Task: estimate the HSE06 hybrid DFT result for the V_Si defect in hafnon (HfSiO₄) (remark: v_Si(0) can rearrange into a lower defect; v_Si can rearrange into a lower defect).
Answer: (−/0) level relative to the valence band maximum 2.29 eV and (−/0) level's depth below the conduction band minimum 4.95 eV

Q: What does HSE06 hybrid DFT give for the V_S defect in hexagonal MoSeS (P6̄m2, #187)?
A: The (−/0) level relative to the valence band maximum is 0.63 eV and the (−/0) level's depth below the conduction band minimum is 0.36 eV.

Q: What does HSE06 hybrid DFT give for the Ni_Nb defect in monoclinic Sr₄AlNbO₈ (P2₁/c, #14)?
A: The (−/+) level relative to the valence band maximum is 1.07 eV, the (−/+) level's depth below the conduction band minimum is 3.53 eV, the (2−/−) level relative to the valence band maximum is 2.05 eV, the (2−/−) level's depth below the conduction band minimum is 2.55 eV, the (3−/2−) level relative to the valence band maximum is 2.35 eV and the (3−/2−) level's depth below the conduction band minimum is 2.26 eV.

Q: What does DD-RSH-CAM give for F on Se's site in Zn3SeS2 (Cc)?
A: The (−/+) level relative to the valence band maximum is 2.77 eV and the (−/+) level's depth below the conduction band minimum is 0.88 eV.